Simulation summary

With HISS, we obtain for Cd_Si in β-Si3N4 (net magnetization 1 μB (q = -1), 0 μB (q = -2)) (remark: such values missed their lab check) a Franck–Condon energy EFC in final charge state -1, from the ground-state geometry of initial charge state -2 of 0.89 eV, a dimensionless Huang–Rhys coupling constant S for the defect relaxing in charge state -1 from its charge -2 geometry of 15, an effective phonon energy ħΩ in charge state -1, along the -1/-2 configuration coordinate of 52 meV, a Franck–Condon energy EFC in final charge state -2, from the ground-state geometry of initial charge state -1 of 0.99 eV, a dimensionless Huang–Rhys coupling constant S for the defect relaxing in charge state -2 from its charge -1 geometry of 15 and an effective phonon energy ħΩ in charge state -2, along the -1/-2 configuration coordinate of 60 meV.

Calculations on the etch step (*NH)(*O)2SiF + H2O(g) → (*O)2SiF(OH) + *NH2 (H2O breaking the Si-N back bond; NH in place of one of the site's O neighbours) on α-cristobalite SiO2(101) with 4.9 single silanols per nm² (1.63 nm² cell) with r2SCAN+rVV10 (remark: not checked against measurements) yield an initial-state adsorption energy E_ads (negative values indicate binding) of -0.62 eV and a product energy relative to the isolated reactants, at the most favourable site found of -0.14 eV.

Calculations on the reaction SiHCl(g) → SiHCl* (addition to dangling bonds; the Si atom bridges the two sites) at the two atoms of one dimer (bare Si and bare Si) on 2×1-reconstructed Si(001) with all other surface sites terminated by Cl (in-plane supercell area of 2.36 nm²) with r2SCAN+rVV10 (remark: not checked against measurements) yield a reaction energy relative to the separated reactants of -3.43 eV.

Calculations on diffusion of interstitial bromine in Mo (No. 229) with DFT-r2SCAN (remark: not checked against measurements; the small cell strains the interstitial, raising its energy; the small cell strains the saddle, raising its energy) yield an activation barrier for 3D migration neglecting zero-point vibrational energy of 0.04 eV and a 3D migration energy barrier Em with zero-point correction of 0.03 eV.

With HSEsol, we obtain for Va_In in InGaZnO4 (No. 10) (ordered-cation model, ground-state structure for each q) (remark: a doubtful state; the supercell may bias an open shell's anisotropy; not checked against measurements) a slope of the defect formation energy versus biaxial strain in the (001) plane (tensile positive) for charge state 0 of 62 meV/% and a dE_f/dε (uniaxial stress ∥ [100], tensile ε > 0, q = 0) of 21 meV/%.

With HSE06 on r2SCAN geometries, we obtain for an O atom (bonded to 1 Ga and 2 Zn; 3.20 Å from the defect) at an O vacancy (charge +2; the missing O was bonded to 2 In and 2 Zn; nearest metals Zn at 2.4 Å, In at 2.4 Å, In at 2.4 Å, Zn at 2.9 Å and Zn at 3.4 Å) in amorphous mixed oxide of indium, gallium and zinc in the atomic proportions 1:1:4 (remark: such values missed their lab check; a learned potential made the glass; the sign means little, as η is near 1) an electric quadrupole coupling constant C_Q of the O-17 nucleus of 3.29 MHz.

Calculations on monoclinic (P21/c) HfO2 with Ni on 6.25% of the cation sites and compensating vacancies on 3.12% of the O sites (stress-free, one quasi-random Hf30Ni2O62 cell) with DFT-PBEsol yield an average clamped static dielectric constant of 17.6, a lowest principal static dielectric constant at constant strain of 14.9, an intermediate principal value of the clamped static dielectric tensor of 18.3 and a largest principal static dielectric constant at fixed strain of 19.5.

With rev-vdW-DF2, we obtain for CH3CHCHCH2(ads) → CH2CHCHCH2(ads) + H(ads) on the Ru(0001) surface (remark: this method missed its lab check) an activation energy from the adsorbed reactant of 0.25 eV.

With r2SCAN with HSE06 band edges, we obtain for Fe_Ba in tetragonal BaTiO3 (No. 99) (remark: the perfect host is probably unstable at 0 K; less sure for a partly filled d or f shell; the host's gap is unsure; this method missed its lab check) a (2+/+) level relative to the valence band maximum of 1.07 eV, a (2+/+) level's depth below the conduction band minimum of 2.24 eV, a (+/0) level relative to the valence band maximum of 2.20 eV and a (+/0) level's depth below the conduction band minimum of 1.10 eV.

With r2SCAN with HSE06 band edges, we obtain for Sb_Nb in B-Nb2O5 (No. 15) (at the chemical-potential limit giving the lowest formation energy, Δμ(Sb) = -1.87 eV, Δμ(Nb) = -6.83 eV (elemental references)) (remark: not checked against measurements) a formation energy (charge 0, Fermi level at VBM) of 0.11 eV and a formation energy with the Fermi level at midgap of 0.11 eV.

With rev-vdW-DF2, we obtain for SiCl3N(C(CH3)(NCH3))(CH3)_ad → SiCl2N(C(CH3)(NCH3))(CH3)_ad + Cl_ad on NiSi2(111) (Si termination) (remark: this method missed its lab check; a lower, chelated state may have been missed; the saddle is mainly another motion than the bond's breaking) an activation energy from the adsorbed reactant of 0.29 eV.

Calculations on the reaction Ti(N(CH3)2)2(Cp)* → Ti(N(CH3)2)2* + (Cp)* on Si-terminated C49-TiSi2(021) (axes a < c < b) with optB88-vdW//rev-vdW-DF2 (remark: this method puts whole depositions too far uphill) yield a ΔE_rxn (species adsorbed separately) of 0.29 eV.

With r2SCAN+rVV10, we obtain for Pmn21-HfO2 (polar orthorhombic) as a freestanding (100) slab 12 cation layers thick (hkl relative to a 3.4 Å × 5.1 Å × 3.8 Å cell, unpassivated) (remark: not checked against measurements) a surface stress component parallel to the 5.13 Å lattice vector (positive = tensile) of -0.26 N/m, a surface stress σs perpendicular to the 5.13 Å cell vector (negative if compressive) of 3.60 N/m and a magnitude of the surface shear stress along the 5.13 Å cell edge of 0.03 N/m.

With DFT-r2SCAN, we obtain for a substitutional nitrogen impurity (N_O) in an amorphous oxide of In and Zn in the atomic ratio 1:5 (oxygen position formerly bound to four zinc atoms at 1.94, 1.96, 1.96 and 2.03 Å, Fermi level at the bottom of the conduction band, relative to half a molecule each of N2 and O2) (remark: a learned potential made the glass; not checked against measurements, and a related check on crystals missed; one site in one model) a formation energy at charge +1 of 5.46 eV and a formation energy at charge -1 of 4.28 eV.

Calculations on gaseous ZrH2F⁻ (triplet, anion of: fluorodihydridozirconium) with ωB97X-D3(BJ) (remark: a ground state's spin is unsure) yield a Hirshfeld charge q(Zr) of -0.07 e, a Hirshfeld atomic charge of each H of -0.28 e, a Hirshfeld charge q(F) of -0.36 e, a Hirshfeld spin on Zr of 1.91, an integrated spin density on each H atom (Hirshfeld partitioning) of 0.04 and a Hirshfeld spin on F of 0.02.

Calculations on a F_O-F_O pair in HfZrO4 (No. 7) (alloy with ordered site occupancies, energetically preferred defect structure taken separately for each charge) with DFT-r2SCAN (remark: not checked against measurements) yield a relaxation volume ΔV_rel of the -2 charge state, Fermi energy at the valence band edge of 5.7 Å³, a relaxation volume in charge state -2 with the Fermi level at the conduction band minimum of 1.5 Å³, a change in formation energy per unit tensile biaxial strain in the (001) plane for charge state -2 with the Fermi level at the valence band maximum of 39 meV/% and a formation energy change per unit tensile strain under [100] uniaxial stress, q = -2, EF at the valence band maximum of 84 meV/%.